HSE06-D3(BJ)//r2SCAN+rVV10 gives a neutral B atom on In's site in clean In-adatom InN(0001)-(2×2) surface (A = 1.30 nm² per surface cell) (remark: r2SCAN+rVV10 missed its lab check) a threefold-site surface segregation energy relative to the fifth atomic layer (negative if favorable) of -1.33 eV.
RPBE//r2SCAN+rVV10 gives a neutral S atom on N's site in H-covered GaN(000-1) (H on three top atoms in four, 1.05 nm² cell) (remark: r2SCAN+rVV10 missed its lab check; its electronic state is in doubt; the polar slab has an unscreened field) a threefold-site surface segregation energy relative to the fifth atomic layer (negative if favorable) of -1.69 eV and a total-energy difference E_3 − E_5 for segregation from the fifth to the third atomic layer of -0.29 eV.
RPBE//r2SCAN+rVV10 predicts that a neutral Sn atom on In's site in clean InN(0001)-2×2 with In adatoms (1.30 nm² cell) (remark: r2SCAN+rVV10 missed its lab check; its electronic state is in doubt; the polar slab has an unscreened field) has a threefold-site surface segregation energy relative to the fifth atomic layer (negative if favorable) of 0.15 eV.